DFT results

N substituting for O, with H added, near the a-HfO₂/a-In₂O₃ interface (5.5 Å from interface 1 on the amorphous In₂O₃ side) was studied in TASK (remark: one site in one model; the glass itself may hold the carrier; the passivant doesn't stay bonded at the defect; includes a wider rearrangement of the stack; an unsure charge correction; its depth differs with its charge; the same calculation in HSE06 missed its lab check), where its transition level above valence band of amorphous In2O3 (+6/0) equals 1.70 eV.